DFT results

Crystal	Space group	Method	Result
Au8TiZrSc2	I4/mmm, No. 139	DFT (PBEsol)	transverse sound velocity vt of the polycrystalline aggregate 1.887 km s⁻¹; Debye temperature derived from elastic moduli 243.1 K
Ag2CsCl3	Immm, No. 71	DFT (PBEsol)	electron effective mass m* 0.33 m_0